Calculated properties

compound & case & method & remark & E_t − E_v (+1/0), a-HfO2 [eV] \\
\hline
a-HfO2/a-Al2O3 interface with a nearby oxygen vacancy & z = 0.1 Å into a-Al2O3 (z = 0 at interface 1), bonding neighbors: 1 Al, 2 Hf & HISS & one site in one model; a metastable level in HSE06; a nearby site is lower; a lower state of another sort isn't counted; the same calculation in HSE06 missed its lab check & 4.62 \\